Simulation summary

When Au₂Pd₈B (Imm2) is calculated with r2SCAN, the reflectance (450 nm) is 56 %, the reflectance (550 nm) is 59 %, the reflectance (633 nm) is 60 % and the reflectance (650 nm) is 61 %.
We ran r2SCAN on Ga₆CoCa (P4/mmm) and found that its reflectance (450 nm) is 54 %, its reflectance (550 nm) is 57 %, its reflectance (633 nm) is 53 % and its reflectance (650 nm) is 51 %.
When Zn₂RhSr (Cmcm) is calculated with r2SCAN, the reflectance (450 nm) is 56 %, the reflectance (550 nm) is 60 %, the reflectance (633 nm) is 59 % and the reflectance (650 nm) is 59 %.
We ran r2SCAN on AuSc3N2 (P63/mmc) and found that its reflectance (450 nm) is 19 %, its reflectance (550 nm) is 41 %, its reflectance (633 nm) is 50 % and its reflectance (650 nm) is 51 %.
When IrInSc₂O₈ (Cmmm) is calculated with r2SCAN, the reflectance (450 nm) is 25 %, the reflectance (550 nm) is 38 %, the reflectance (633 nm) is 38 % and the reflectance (650 nm) is 37 %.
When Sn₃AlPd₁₂ (P4/mmm) is calculated with r2SCAN, the reflectance (450 nm) is 63 %, the reflectance (550 nm) is 67 %, the reflectance (633 nm) is 65 % and the reflectance (650 nm) is 65 %.
We ran r2SCAN on La2Ni4AuSn3 (P-4m2) and found that its reflectance (450 nm) is 42 %, its reflectance (550 nm) is 47 %, its reflectance (633 nm) is 56 % and its reflectance (650 nm) is 57 %.
We ran r2SCAN on CoZrSc₄ (P4/mmm) and found that its reflectance (450 nm) is 46 %, its reflectance (550 nm) is 48 %, its reflectance (633 nm) is 50 % and its reflectance (650 nm) is 51 %.